First-principles data

## Ti3Sn7O20 (Cmmm), neutral vacancy on the O sublattice, at the O-rich extreme
DFT (r2SCAN) results
E_form: 4.26 eV

## (100) Y3Ge6N11 surface (P4bm)
HSE06, as a correction to r2SCAN+rVV10 results
remark: a learned potential puts a cut that couldn't be used 0.32 J/m² lower; the crystal distorts in a learned potential
ionisation energy (IE) of the most stable crystal face calculated with HSE06: 5.03 eV
E_vac − E_C (HSE06): 0.96 eV

## LaCuCdAs2 (P3m1)
r2SCAN+rVV10 results
formation energy per atom: -0.80 eV atom⁻¹

## Na3ZnF6 (P21/c)
hybrid DFT (HSE06) results
calculated E_gap: 1.28 eV

## Mg3TiV16O36 (P1)
r2SCAN+U results
ρ: 3.92 g/cm3
signed distance to the hull of all other phases (positive above): 89 meV per atom

## BaSrSiS4 (Pnma)
DFT (r2SCAN) results
net magnetic moment μ: 0.00 μ_B/atom

## (310) bcc chromium metal surface
DFT (r2SCAN) results
work function φ: 3.72 eV
lab value: Cr (Im-3m): work function 4.6 eV (clean surface)

## perovskite MnVO3
r2SCAN+U results
cell volume per atom: 10.0 Å^3/atom

## Pd13B2 (P-1)
DFT (r2SCAN) results
net magnetic moment μ: 0.00 μ_B/atom

## SrNi3 (R-3m)
DFT (r2SCAN) results
remark: the magnetic order is undecided
largest site-resolved magnetic moment: 0.54 Bohr magnetons
magnetization: 0.20 T
abs((N_↑ − N_↓)/(N_↑ + N_↓)) at E_F: 58 %
lowest energy among non-FM spin configurations, referenced to FM: 1 meV per magnetic atom

## (001) Cs2AgTaSe4 surface (Fddd)
DFT (r2SCAN) results
ionisation energy: 4.60 eV

## Mg2Ni3P (R-3m), (20-25) surface, no spin
DFT (r2SCAN) results
surface formation energy: 1.59 J/m2

## SrMg (Pm-3m)
r2SCAN+rVV10 results
net magnetic moment μ: 0.00 μ_B/atom

## (210) NbPdGe surface (Pnma)
r2SCAN+rVV10 results
work function φ: 4.71 eV

## (010) InAsSe3 surface (Cmc21)
band alignment in G0W0 (on r2SCAN's bands) results
ionization energy (G0W0): 6.22 eV
EA (G0W0, most stable surface): 5.09 eV

## (211) BaAu4Sn12 surface (Im-3)
DFT (r2SCAN) results
surface formation energy: 0.72 J/m2

## Ba2CuO2Br (R-3m)
derived from HSE06, and from the study of self-trapping (r2SCAN+rVV10, with the carrier's self-interaction removed), with any spin-orbit correction results
calculated band gap (including any spin-orbit correction) minus the self-trapped hole level depth: 2.77 eV

## Mg2Si2AsP3 (C2)
hybrid DFT (HSE06) results
calculated direct band gap: 1.93 eV

## AlGe (P-1), interstitial F
DFT (r2SCAN) results
E_b of one added F atom: 3.09 eV
relaxation volume of one F interstitial: -0.3 Å³
change in total cell magnetisation on addition of one fluorine atom: 0.00 Bohr magnetons

## hcp Hf (P63/mmc), (11-21) surface
DFT (r2SCAN) results
surface formation energy: 2.13 J/m2

## CaCu2O4 (I41/amd)
r2SCAN+U+rVV10 results
net magnetic moment μ: 0.00 μ_B/atom

## Tl2PbO4 (Pnma)
hybrid DFT (HSE06) results
cell volume per atom: 14.7 Å^3/atom

## CaC2-type barium peroxide
hybrid DFT (HSE06) results
calculated E_gap: 3.85 eV

## CaTiPd6 (P4/mmm)
DFT (r2SCAN) results
formation energy per atom: -0.60 eV atom⁻¹

## (10-14) Sn2NbAsP6O24 surface (R3)
DFT (r2SCAN) results
remark: may be polar
surface formation energy: 1.34 J/m2

## LuYO2(O2) (Cm)
r2SCAN+U, at the ground state's structure results
estimated depth of the Ce³⁺ 5d level below the conduction band edge: 0.48 eV

## (01-18) InSbTe3 surface (R3m)
DFT (r2SCAN) results
surface formation energy: 0.20 J/m2

## Zn8AsP7Se8S16 (Cm)
r2SCAN+D4 results
cell volume per atom: 21.2 Å^3/atom

## (10-1) CoSi3P3 surface (P21), spin-unpolarized
DFT (r2SCAN) results
remark: may be polar
surface formation energy: 1.47 J/m2

## (101) LaAgF4 surface (P4/mmm)
DFT (r2SCAN) results
ionisation energy: 6.25 eV

## CaCu6Ge2 (P4/mmm), (001) surface
the study of adsorption in HSE06 (starting from r2SCAN's structures) results
ΔE_ads(COOH) at the HSE06 level: -1.40 eV
E_ads(COOH) − E_ads(HCOO) (HSE06): 1.844 eV
ΔE_ads(HCOO) at the HSE06 level: -3.25 eV

## Ga4AsP3 (P-43m)
DFT (r2SCAN) results
ρ: 4.45 g/cm3
signed distance to the hull of all other phases (positive above): 6 meV per atom
E_coh: 3.55 eV atom⁻¹